r²SCAN+rVV10 predicts that rhombohedral AgFe₂IO₆ (R3) (remark: doubtful) has an orientationally averaged effective hole mass (harmonic average) of 2.309 mₑ. DFT-r2SCAN gives monoclinic CN₂Ti₆Zr₃ (C2/m) a mean density of states in a window of roughly ±0.4 eV centred on E_F of 0.653 states/eV per atom. DFT-PBEsol gives orthorhombic Al₉Mo₂Nb (Fmmm) a calculated energy gap of 0.0 eV. MACE-MPA-0 (machine-learned potential) predicts that La2ScInO (P4/mmm) (remark: without LO-TO splitting) has a highest phonon wavenumber at q = 0 (without LO–TO splitting) of 284 cm⁻¹. DFT-PBEsol predicts that orthorhombic Al₂Ti (Cmcm) (constrained to the MoAl₂ lattice) (remark: doubtful) has a free-carrier plasma energy averaged over all directions of 3.940 eV and a direction-averaged ρλ of 13.34 10⁻¹⁶ Ω m². DFT-PBEsol predicts that CNNa phase III has an average high-frequency dielectric constant of 2.301 and a mean long-wavelength refractive index of 1.517. Experimentally, CNNa (Fm-3m) has a refractive index of 1.452 (at 589 nm, 298 K). DFT-PBEsol gives Cs2SrMnBr6 (P-3m1) a frequency of the lowest Γ-point optical mode (negative values denote imaginary frequencies) of 20.24 cm⁻¹. PET-MAD-S 1.6 (machine-learned potential) gives tetragonal ordered In₀.₅Ga₀.₅Sb₀.₅P₀.₅ (P4/nmm) (constrained to the InGaSbAs lattice) a frequency of the lowest Γ-point optical mode (negative values denote imaginary frequencies) of 39.09 cm⁻¹.